GGA-PBE gives Zn at the Sn position (Zn_Sn) in Ag6SnSb (silver tin antimonide) [Pmm2] (1 out of 4) a lattice parameter a of 4.853 Å, a b lattice parameter of 6.079 Å, a cell parameter along the c axis of 5.254 Å, a mean dopant–neighbour distance over the 12 closest atoms of 2.943 Å and a change in cell volume per atom of -1.494 %.
r2SCAN meta-GGA predicts that N at the O position (N_O) (site 7 of 8) in HfZrTi2O8 (hafnium zirconium titanium oxide) [Pm] (1 out of 16) has a lattice parameter a of 6.278 Å, a b lattice parameter of 3.875 Å, a cell parameter along the c axis of 9.289 Å, a mean dopant–neighbour distance over the 2 closest atoms of 1.978 Å and a change in cell volume per atom of 1.078 %.
GGA-PBEsol gives VMoN2 (vanadium molybdenum nitride) [P3m1] a lattice parameter a of 2.782 Å and a cell parameter along the c axis of 10.91 Å.
GGA-PBEsol predicts that I substituting for S in ZnGeCS [I212121] (1 in 8) has a lattice parameter a of 4.890 Å, a b lattice parameter of 5.012 Å, a cell parameter along the c axis of 10.36 Å, a mean dopant–neighbour distance over the 4 closest atoms of 2.700 Å and a change in cell volume per atom of 2.990 %.